DFT (PBEsol) predicts that Ca2Zn4B4ON (Cmmm) (on the lattice of Ca2Co4B4ON) has an electronic DOS in a window of about ±0.4 eV centered on the Fermi energy of 0.220 states/eV per atom.

DFT-LDA predicts that TlSe-type InGaSe$_{2}$ has an electronic DOS in a window of about ±0.4 eV centered on the Fermi energy of 0.115 states/eV per atom.

r2SCAN meta-GGA predicts that Ba2 Ca7 Mg2 Sr1 (I4mm, No. 107) has an electronic DOS in a window of about ±0.4 eV centered on the Fermi energy of 1.111 states/eV per atom.

vdW-DF3-opt1 predicts that Pt1 S2 Se1 Sn1 Te1 (Cm, No. 8) has an electronic DOS in a window of about ±0.4 eV centered on the Fermi energy of 0.152 states/eV per atom and an enthalpy of mixing ΔH$_{mix}$ from the Cm end members Pt$_{2}$S$_{2}$SeTe and Sn$_{2}$S$_{2}$SeTe of -35.70 meV per atom.

DFT-LDA gives Ge1 Nb4 Se4 Si3 (I$\bar{4}$2m, No. 121) an electronic DOS in a window of about ±0.4 eV centered on the Fermi energy of 0.462 states/eV per atom.

r2SCAN+rVV10 gives Al3 Co1 Mg2 (P6$_{3}$/mmc, No. 194) an electronic DOS in a window of about ±0.4 eV centered on the Fermi energy of 0.479 states/eV per atom.

HISS gives Ag1 Cu5 Pt4 (Pmmm, No. 47) an electronic DOS in a window of about ±0.4 eV centered on the Fermi energy of 0.327 states/eV per atom.

HSE06 hybrid DFT predicts that Mo1 N2 V1 (P$\bar{6}$, No. 174) has an electronic DOS in a window of about ±0.4 eV centered on the Fermi energy of 0.376 states/eV per atom.